Calculated properties

| Formula | System | Method | Remark | Fermi level above the 4H-SiC VBM at which charge states +1 and 0 have equal formation energy [eV] |
|---|---|---|---|---|
| N on C's site with added H near the interface of nitrided SiO2 on the polar faces of 4H-SiC | d = 6.4 Å into 4H-SiC, interface 1, 4H-SiC (0001) (Si face)/nitrided SiO2 | r2SCAN meta-GGA | one site in one model; a metastable level in HSE06; the passivant doesn't stay bonded at the defect; the same calculation in HSE06 missed its lab check | 0.09 |